Calculated properties

LiSrP [P4/nmm], neutral vacant Sr site, 24-atom supercell
functional: MS-PBEl
remark: doubtful: the moment doesn't fit the electron count, so bands are partly filled on this k-mesh
net spin moment of the cell: 0.887 μB
largest spin moment on one atom: 0.150 μB